{"compound": "tetragonal Zr₄TaC₅", "space_group": "I4/mmm, tetragonal", "system": "+0.8% axial strain in the [100] direction", "method": "DFT-PBEsol", "lattice constant c [Å]": 23.06, "density [g/cm³]": 8.115, "mean distance to the nearest neighbour [Å]": 2.274, "shortest distance from C to its first shell of neighbours [Å]": 2.215, "longest distance from C to its first shell of neighbours [Å]": 2.385, "mean transverse strain [%]": -0.174}